Simulation summary

the indium gallium arsenide InGaAs₂ (R3m) was studied in DFT (PBE), where its lattice constant a equals 4.224 Å, its lattice constant c equals 41.48 Å, its density equals 5.200 g/cm³, its mean distance to the nearest neighbour equals 2.551 Å, its shortest distance from Ga to its first shell of neighbours equals 2.487 Å and its longest distance from Ga to its first shell of neighbours equals 2.559 Å.
Within PET-MAD-S 1.6 (machine-learned potential), intermetallic ZrNiAl (P6̄2m) (biaxially strained by -3% in the (0001) plane) is found to have an energy relative to the unstrained cell of 2.204 meV/atom and a mean in-plane stress, positive in tension of -0.581 GPa.
Within DFT (PBEsol), Nb₂AsP (Imm2) (+1.5% uniaxial strain parallel to [010]) is found to have a longest distance from Nb to its first shell of neighbours of 2.611 Å and a mean transverse strain of -0.529 %.
Within DFT (PBE), intermetallic TiW (Cmmm) (biaxially strained by +1.6% in the (010) plane, cell otherwise fixed) is found to have a density of states within about 0.2 eV of the Fermi level of 1.461 states/eV per atom, a mean Fermi velocity of 3.801 10⁵ m/s, an energy relative to the unstrained cell of 9.993 meV/atom and a mean in-plane stress, positive in tension of 6.473 GPa.